crystal; symmetry; case; theory; result
NbW2Mo; C2/m; -; DFT-PBE; "lattice constant a 5.533 Å; lattice constant b 9.085 Å; lattice constant c 2.776 Å"
Ga2AlP2As; P3m1; neutral antisite As on the Ga sublattice (next to 3 As and 1 P), relative to the pure elements, supercell of 24 atoms; PET-OMat-S+D3(BJ) (machine-learned potential); defect formation energy 2.08 eV
fcc titanium; -; neutral Ti vacancy, 27-atom simulation cell; DFT-r2SCAN; density of states within about 0.4 eV of the Fermi level 1.492 states/eV per atom
rutile TiO2; P42/mnm; (001) surface, 5.9 Å film; DFT-PBEsol; "mean distance to the nearest neighbour 1.787 Å; distance between the film's outermost nuclei 4.639 Å; shortest distance between two atoms 1.766 Å"